First-principles data

Within r²SCAN-D4//PBE0-D3(BJ), the gas-phase reaction Al(N(CH3)2)2I → AlH(N(CH3)2)I + CH3NCH2 (remark: the same calculation in ωB97M-V missed its lab check on main-group barriers; the saddle lies below the separated products) is found to have an activation enthalpy at 298 K (one step) of 157.4 kJ/mol. Within CCSD(T)//PBE0-D3(BJ), the gas-phase reaction Al(NEtMe)3 → Al(NHMe)(NEtMe)2 + C2H4 (remark: not checked against measurements) is found to have an activation enthalpy at 298 K (one step) of 282.8 kJ/mol. Within ωB97M(2)//PBE0-D3(BJ), the gas-phase reaction GaCp3 + H2O → GaCp2(OH) + CpH (remark: not checked against measurements; the barrier from the reactants' complex may be much higher) is found to have an activation enthalpy at 298 K (one step, from separated reactants) of 12.6 kJ/mol. Within CCSD(T)//PBE0-D3(BJ), the gas-phase reaction Rh(EtCp)(cod) + NH3 → Rh(NH2)(cod) + EtCpH (cod: 1,5-cyclooctadiene) (remark: not checked against measurements; the saddle lies below the separated products; the barrier from the reactants' complex may be much higher) is found to have an activation enthalpy at 298 K (one step, from separated reactants) of 156.1 kJ/mol. the gas-phase reaction CH3CH2SH + cyclo[OSiH2OSiH2OSiH2] → CH3CH2SSiH2OSiH2OSiH2OH (second reactant: a molecular model of a siloxane ring of three Si; surface modeled: silica) was studied in PW6B95-D3(BJ)//ωB97X-D3(BJ) (remark: not checked against measurements), where its activation enthalpy at 298 K (from separated reactants, singlet path) equals 125.5 kJ/mol. Within PW6B95-D3(BJ)//ωB97X-D3(BJ), the gas-phase reaction Hf(N(CH3)2)3Cp + C6H5OH → Hf(OC6H5)(N(CH3)2)3 + CpH (second reactant: a molecular model of a phenolic hydroxyl; surface modeled: an oxidised carbon mask, or a resist) (remark: not checked against measurements) is found to have an activation enthalpy at 298 K (from separated reactants, singlet path) of 51.9 kJ/mol. Within optB88-vdW//PBE0-D3(BJ), the gas-phase reaction cyclo[C(CH3)CH2CH2CH2CH2CH] → cyclo[C(CH3)CHCH2CH2CHCH] + H2 (remark: the same calculation in ωB97M-V missed its lab check on main-group barriers) is found to have an activation enthalpy at 298 K (one step) of 223.5 kJ/mol. the gas-phase reaction In(OiPr)3 + H2O → In(OH)(OiPr)2 + iPrOH was studied in CCSD(T)//PBE0-D3(BJ) (remark: not checked against measurements; the saddle lies below the separated products; the reactants first form a complex; the barrier from the reactants' complex may be much higher), where its activation enthalpy at 298 K (one step, from separated reactants) equals -47.6 kJ/mol. the gas-phase reaction Ti(CH3CH(CH3)O)4 → TiH(CH3CH(CH3)O)3 + CH3C(CH3)O was studied in ωB97M(2)//PBE0-D3(BJ) (remark: the same calculation in ωB97M-V missed its lab check on main-group barriers; the saddle lies below the separated products), where its activation enthalpy at 298 K (one step) equals 190.3 kJ/mol. the gas-phase reaction MoH2Cp2 + cyclo[OSiH2OSiH2OSiH2OSiH2] → MoH(OSiH2OSiH2OSiH2OSiH3)Cp2 (second reactant: a molecular model of a siloxane ring of four Si; surface modeled: silica) was studied in r²SCAN-D4//ωB97X-D3(BJ) (remark: not checked against measurements; part of the path wasn't followed, so the barrier may be higher), where its activation enthalpy at 298 K (from separated reactants, singlet path) equals 183.6 kJ/mol. Within PW6B95-D3(BJ)//ωB97X-D3(BJ), the gas-phase reaction WF6 + Si(OOH)(OSiH3)3 → W(OOSi(OSiH3)3)F5 + HF (second reactant: a molecular model of a hydroperoxide; surface modeled: silica) (remark: not checked against measurements) is found to have an activation enthalpy at 298 K (from separated reactants, singlet path) of 70.1 kJ/mol. Within r²SCAN+rVV10//PBE0-D3(BJ), the gas-phase reaction Al(CH2CHCH2)(CH3)2 → Al(CH3) + CH3CH2CHCH2 (remark: the same calculation in ωB97M-V missed its lab check on main-group barriers) is found to have an activation enthalpy at 298 K (one step) of 235.0 kJ/mol.